DFT results

ωB97M-V//r2SCAN+rVV10 gives the reaction SiH3Cl(g) → SiH3* + Cl* (dissociative adsorption) at neighbouring atoms of two dimers in one row (bare Si and bare Si) on Si(001)-(2×1):H surface, apart from the reacting sites (2.36 nm² cell) (remark: r2SCAN+rVV10 missed its lab check on barriers) an activation barrier relative to the adsorbed state of 0.01 eV, an apparent activation energy (TS relative to the separated reactants) of -0.39 eV, an activation energy of the reverse reaction of 2.49 eV and an Ea,overall (largest energy increase from any state to a later one) of 0.01 eV. optB88-vdW//r2SCAN+rVV10 gives the reaction NMe3 → C3H8N* + H* (by C-H scission; NMe3 = trimethylamine) on bare W(110) (1.13 nm² cell) (remark: not checked against measurements) an energy change from isolated reactants to adsorbed products, surface annealed of -1.91 eV. r2SCAN-D4/SMD//B3LYP-D4 gives the Si-Si oxidation step for SiGe in aqueous H2O2 (cluster model: SiH(GeH3)2-SiH3) (3 further explicit waters, etchant at 1 mol/L, one-step oxidation) (remark: this method missed its lab check) a reactant-complex free energy at 25 °C, referenced to the free reactants of 29.7 kJ mol⁻¹, a Gibbs energy of the transition state relative to the separated reactants (2 Si-O bonds form, Si-Si breaks, O-O breaks and 4 H transfers, 25 °C) of 88.8 kJ/mol and a relative Gibbs energy of the post-reaction complex (25 °C, separated reactants as zero) of -443.9 kJ mol⁻¹. DFT-r2SCAN predicts that an In atom (bonded to 5 O and 1 H; to 5 O without the defect; 2.03 Å from the defect) at an O vacancy holding one H (charge +1; as H on metal; the missing O was bonded to 3 In; nearest metals In at 2.0 Å, In at 2.1 Å, In at 2.3 Å, Zn at 3.1 Å and In at 3.1 Å) in am-InGaZnO4 (remark: not checked against measurements; a learned potential made the glass; without the cell's charged background, about 0.2 eV higher per unit of positive charge; with the core hole its sign may differ) has an initial-state ΔBE(In 1s) vs. the In mean in the defect-free film of 0.15 eV and an In 1s BE shift (initial state only, same atom, defective minus pristine) of -0.10 eV. rev-vdW-DF2 gives hfac ligand transfer from BH2OC(CF3)(CHC(CF3)(O))* to the Ru(0001) surface to give BH2* (hfac: hexafluoroacetylacetonate) (remark: not checked against measurements) a surface reaction energy ΔE, each adsorbate in its own cell of 0.32 eV. ωB97X-D3(BJ) predicts that gaseous TaFCl2⁻ (doublet, anion of: dichlorofluorotantalum) has a harmonic vibrational frequency of mode 1 of 6 (ascending order) of 40 cm⁻¹, a harmonic vibrational frequency of mode 2 of 6 (ascending order) of 63 cm⁻¹, a harmonic vibrational frequency of mode 3 of 6 (ascending order) of 116 cm⁻¹, a harmonic vibrational frequency of mode 4 of 6 (ascending order) of 317 cm⁻¹, a harmonic vibrational frequency of mode 5 of 6 (ascending order) of 336 cm⁻¹ and a harmonic vibrational frequency of mode 6 of 6 (ascending order) of 632 cm⁻¹. optB88-vdW//r2SCAN+rVV10 predicts that the reaction Ru(tmm)(CO)3 → Ru(tmm)(CO)2* + CO* (Ru(tmm)(CO)3 = tricarbonyl(trimethylenemethane)ruthenium) at a full inhibitor layer of trimethoxy(propyl)silane (bound by Si(nPr)(OMe)3 → SiC5H13O2* + CH2O* + ½ H2; 2.0 per nm²) on clean Mo(110) surface (1.54 nm² cell) (remark: not checked against measurements; from a constrained structure, not a true saddle; the inhibitors move aside, over an unknown barrier; the top may be a constrained point on the way into the layer) has an apparent barrier (transition state vs. separated reactants) of 0.51 eV and a shift of the transition-state energy by the inhibitor, inhibited less uninhibited surface, each at its best site of 5.01 eV. ωB97M-V/SMD//B3LYP-D4 with 12 explicit outer waters plus a DLPNO-CCSD(T) correction found without them predicts that the reaction [Al(H2O)6]³⁺ + C7H4O3²⁻ ⇌ [Al(C7H4O3)(H2O)4]⁺ + 2 H2O in aqueous solution (ligand, in any protonation state: salicylate) (remark: the same calculation in ωB97M-V/SMD missed its lab check; the method's mean absolute error on like measurements is 2.3 log units) has a log10 of the complex formation constant at 25 °C of 16.7. ωB97M-V//ωB97X-D3(BJ) predicts that gaseous SbCl3(PH3) (name: trichloro(phosphine)antimony) (remark: DFT may falsely share the charge between the ion's pieces) has an E_cation(relaxed, weakly bound fragments) − E_cation(neutral geometry) of -0.85 eV. DFT (LDA) predicts that (Mg, Ta)-codoped w-AlN with Mg on 25% and Ta on 12.5% of cation sites (stress-free, one quasi-random Al30Mg12Ta6N48 cell, single domain) (remark: not checked against measurements) has a 33 component of the piezoelectric stress tensor e of 2.31 C m⁻², a 31 component of the piezoelectric stress tensor e of -0.62 C m⁻², a 15 component of the piezoelectric stress tensor e of -0.31 C m⁻² and an effective piezoelectric stress coefficient e31,f of a clamped film of -1.88 C m⁻². harmonic transition-state theory on r2SCAN+rVV10//rev-vdW-DF2 predicts that N(CH3)3* → CH3N(CH2)CH3* + H* on Ir(111) (remark: the same calculation in rev-vdW-DF2 missed its lab check on barriers) has a log10(kf/s⁻¹) at 200 °C of 6.3, a log10(kf/s⁻¹) at 300 °C of 7.4, a log10(kf/s⁻¹) at 400 °C of 8.3, a log₁₀(k_−1/s⁻¹), reverse step, per site with θ = 1 for each reacting adsorbate, T = 300 °C of 3.4 and a log10 of the probability of reaction per surface impingement from the gas at 300 °C of 0.0. ωB97M-V//ωB97X-D3(BJ) gives the gas-phase oxidative addition of HCl to Ru(CO)4 to form RuHCl(CO)4 (remark: this method missed its lab check on transition metals' reaction enthalpies) an enthalpy change from reactants to products at 298 K of -149.8 kJ mol⁻¹, a reaction free energy ΔG at 100 °C and 1 bar of -94.8 kJ mol⁻¹, a reaction free energy ΔG at 200 °C and 1 bar of -79.9 kJ mol⁻¹, a reaction free energy ΔG at 300 °C and 1 bar of -65.0 kJ mol⁻¹ and a reaction free energy ΔG at 400 °C and 1 bar of -50.2 kJ mol⁻¹. DFT-HSE06 gives the Mo monovacancy in 2% biaxially tensile-strained freestanding single-layer 2H-MoS2 (remark: such sites, shapes and spins missed their lab check) a net magnetic moment from spin at q = 0 of 2 μB and a net magnetic moment from spin at q = -1 of 1 μB. r2SCAN+rVV10//rev-vdW-DF2 predicts that the sublimation 1/2 Al2(C4H7O3)2(Me)4(s) → AlC6H13O3(g) (C4H7O3 has SMILES COC(=O)C(C)[O-]) (molecular crystal, space group P21/c, 2 formula units per primitive cell, hypothetical packing copied from the Ga analogue) (remark: the same calculation in rev-vdW-DF2 missed its lab check on differences between like compounds) has an energy of sublimation in the static-lattice approximation of 152.4 kJ mol⁻¹ and a latent heat of sublimation at 298 K of 145.3 kJ mol⁻¹. PBE0-D3(BJ)//ωB97X-D3(BJ) gives the polar dissociation of an isolated HfCl3(OAc) molecule to HfCl3⁺ and OAc⁻ by electron impact (remark: not checked against measurements) a thermodynamic energy threshold E_thr at 0 K of 10.19 eV. CCSD(T)//ωB97X-D3(BJ) predicts that the reaction WOCl4(g) → WCl4(g) + O(g) (remark: not checked against measurements; some of this molecule's thresholds have a large triples correction) has a BDE at 0 K of 6.19 eV. rev-vdW-DF2 gives interstitial H inside the layer of free-standing monolayer InSe a most stable charge state for EF at midgap of 1 e. r2SCAN + transition-state theory with r2SCAN vibrations gives the Ni vacancy on the Al/Ni-terminated (110) surface of CsCl-type NiAl (ideal cut) (remark: this method missed its lab check on pure metals' adatoms) a log10 D of the defect itself, not weighted by its concentration, in cm²/s at 300 °C along [001] of -20.1, a log10 [δ_sD_s (cm³/s)] along [001], 100 °C, stoichiometric compound of -48.0, a log10 [δ_sD_s (cm³/s)] along [001], 300 °C, stoichiometric compound of -34.3 and a log10 [δ_sD_s (cm³/s)] along [001], 400 °C, stoichiometric compound of -30.5. DFT-r2SCAN gives Ta on Cu's site in Cu2O in Pn-3m a Bader charge of the Ta atom in charge state +3 of 2.01 e, a Bader charge of the Ta atom in charge state 0 of 1.61 e, a Bader charge of the Ta atom in charge state -1 of 1.69 e and a Bader charge of the Ta atom in charge state -2 of 1.80 e. DFT (LDA) gives silicon-doped, cation-deficient AlN, hexagonal BN-like polymorph with planarity enforced, 12.5% dopant and 4.17% compensating vacancies on cation sites (stress-free, one quasi-random Al40Si6N48 cell) (remark: not checked against measurements) a lattice parameter a of 3.251 Å and a lattice constant c of 4.098 Å. DFT-PBEsol predicts that migration of the Sn_Ni–V_Ni pair in B31 NiSi (path: the lowest for long-range travel along one line) (remark: a rival form or path lies close; not checked against measurements) has a lowest eigenvalue of the saddle-point elastic dipole tensor relative to the orientation-averaged ground state (positive for lattice expansion) of -3.1 eV, a second-largest eigenvalue of the migration dipole tensor P_sad − ⟨Pgs⟩, ground state averaged over its orientations, positive sign for dilation of 4.0 eV and a largest eigenvalue of ΔPij = Pij(saddle) − ⟨Pij(ground state)⟩ averaged over orientations (positive for lattice expansion) of 12.6 eV. LAK + Boltzmann transport with a constant mean free path gives Ti3Pt5 in No. 72 (r2SCAN structure, axes a < c < b) (remark: the same calculation in r2SCAN missed its lab check) an ordinary RH (B ∥ a, B → 0, 295 K) of -0.074 ×10⁻¹⁰ m³/C, an ordinary Hall coefficient for B ∥ b and ωcτ ≪ 1 at 295 K (RH < 0 for electrons) of 1.51 ×10⁻¹⁰ m³/C, an ordinary weak-field Hall coefficient at 295 K with the field along the c axis (negative for electron-like carriers) of 3.12 ×10⁻¹⁰ m³/C and an ordinary Hall effect (OHE) coefficient averaged over orientations at 295 K (weak field, negative for electrons) of 1.52 ×10⁻¹⁰ m³/C. PBEsol on HSE06 geometries gives F_C in 4H-SiC (4H polytype, charge 0, spin 1/2, on the quasi-cubic site of C, about Cs symmetry, nucleus: Si with 4 C at 1.88 to 1.89 Å, 4.93 Å from the atom with the most spin, mean of 2 alike) (remark: the isotropic part lacks core polarization) a ²⁹Si a_iso of -24.0 MHz and an A_dip(²⁹Si) (A∥ = A_iso + 2A_dip) of -1.10 MHz. r2SCAN-D4//ωB97X-D3(BJ) predicts that the appearance of F⁺ from gaseous MoH2F under electron impact (co-products: MoH2 + 2 e⁻) (remark: not checked against measurements) has a thermodynamic energy threshold E_thr at 0 K of 22.77 eV. RPBE + harmonic transition-state theory on rescaled r2SCAN geometries and vibrations predicts that Cl hopping between interstitial positions in Rh in No. 225 (remark: not checked against measurements; the small cell strains the interstitial, raising its energy; the small cell strains the saddle, raising its energy; most of the impurity would be trapped at vacancies, so a measured diffusivity would be lower) has a log10 of the diffusion coefficient in m²/s at 100 °C of -23.2, a log10 of the diffusion coefficient in m²/s at 400 °C of -15.6, a log10 of the diffusion coefficient in m²/s at 800 °C of -12.1, a diffusion activation energy Q (from the slope of the Arrhenius plot at 400 °C) of 1.26 eV and a log10 of the diffusion pre-exponential factor D0 (m²/s) at 400 °C of -6.2. PBE0-D3(BJ)//ωB97X-D3(BJ) gives the gas-phase reaction SiCl(CH3)3 + SiH3OH → Si(CH3)3(OSiH3) + HCl (second reactant: a molecular model of a lone silanol, in its smallest model; surface modeled: silica) (remark: not checked against measurements) an enthalpy change from reactants to products at 298 K of -7.2 kJ mol⁻¹. DFT-r2SCAN predicts that an interstitial O2 molecule in amorphous In-Ga-Zn oxide (In:Ga:Zn = 3:2:1) (charge 0, as a triplet O2 molecule, with O bonded to In at 2.63 Å, and O bonded to no metal) (remark: a learned potential made the glass) has a r(O–O) of 1.214 Å, a highest harmonic wavenumber of the defect with the host atoms frozen of 1502 cm⁻¹ and an avg. Bader charge per atom of that O of -0.08 e. r2SCAN+rVV10 predicts that wurtzite GaN doped with 8.33% Y on the cation sites ((0001) film at +3% biaxial strain, one quasi-random Ga44Y4N48 cell, single domain) (remark: not checked against measurements) has an elastic stiffness C11 of 278 GPa, an elastic stiffness C12 of 98 GPa, an elastic stiffness C13 of 93 GPa, an elastic stiffness C33 of 289 GPa and an elastic stiffness C44 of 93 GPa. DFT-PBEsol gives P42/nmc Hf0.5Zr0.5O2 containing 3.12 cation% Ge and non-compensating O vacancies on 1.56% of the O sublattice (stress-free, one quasi-random Zr16Hf15GeO63 cell) (remark: the same calculation in r2SCAN+rVV10 missed its lab check; functionals disagree widely) a one third of the trace of the static dielectric tensor at fixed strain of 71.8, an ε_min^S (static, smallest principal value) of 20.5, a middle eigenvalue of the static dielectric tensor at fixed strain of 80.2 and a greatest principal value of the static relative permittivity tensor at zero strain change of 114.7. DFT-r2SCAN predicts that an O atom (bonded to 3 In at 2.03 to 2.14 Å) in amorphous In-Ga oxide (In:Ga = 1:1) (defect-free, quenched sample 3) (remark: such values missed their lab check; a learned potential made the glass) has a nuclear quadrupole coupling constant C_Q of ¹⁷O of 4.32 MHz and an asymmetry ηQ of the quadrupole coupling tensor of 0.57. DD-PBE0 gives substitutional Cl on the O site in amorphous In-Ga-O (In:Ga = 3:1) (remark: a learned potential made the glass; not checked against measurements; the sites that gave a value needn't be typical) a standard deviation across sites of the reaction energy ΔE for V_O (q = 0) + ½Cl2 → filled vacancy (q = +1) at EF = E_CBM of 0.34 eV. r2SCAN+rVV10 predicts that a substrate-free HfO2 film 5 cation layers thick, cut parallel to the (101) plane of the tetragonal P42/nmc crystal (indexed on a 3.6 × 3.6 × 5.2 Å cell, with 1 H2O taken up on each face per 45 Å² cell) (remark: not checked against measurements) has a (d_1,2 − d_bulk)/d_bulk for cation planes numbered from the surface (mean over both sides of the slab) of -0.6 % and a (d_2,3 − d_bulk)/d_bulk for cation planes numbered from the surface (mean over both sides of the slab) of -0.1 %.